With DFT (r2SCAN), we obtain for Ba substituting for Y in C-type Y2O3 (on the 8a site with 6 O neighbours at a mean 2.28 Å) a Bader charge of the Ba atom in charge state -1 of 1.50 e.
Calculations on Ba on B's site in h-BN in P63/mmc with r2SCAN+rVV10 (remark: this charge state isn't settled) yield a Bader charge of the Ba atom in charge state +1 of 1.50 e.
With r2SCAN+rVV10, we obtain for a top Ba atom (originally bonded to 7 F) carrying 1 acac (the surface has 1 F fewer) on (111) surface of BaF2 (1.48 nm² cell) a Bader charge of the Ba atom of 1.70 e, a total ligand charge by Bader partitioning of -0.86 e, a Δz of the Ba atom (positive outward) of -0.07 Å, a shortest Ba–surface bond length of 2.60 Å and a remaining back-bond count of the Ba atom to the surface of 6.
With DFT (r2SCAN), we obtain for Ba substituting for Ti in anatase (TiO2) a Bader charge of the Ba atom in charge state 0 of 1.58 e and a Bader charge of the Ba atom in charge state -2 of 1.54 e.
Calculations on Ba substituting for Ga in GaAs with DFT (r2SCAN) yield a Bader charge of the Ba atom in charge state +1 of 1.27 e, a Bader charge of the Ba atom in charge state 0 of 1.25 e and a Bader charge of the Ba atom in charge state -1 of 1.24 e.
With DFT (r2SCAN), we obtain for Ba substituting for Si in sinoite (Si2ON2) (remark: this charge state isn't settled) a Bader charge of the Ba atom in charge state +3 of 1.57 e, a Bader charge of the Ba atom in charge state +2 of 1.55 e and a Bader charge of the Ba atom in charge state +1 of 1.52 e.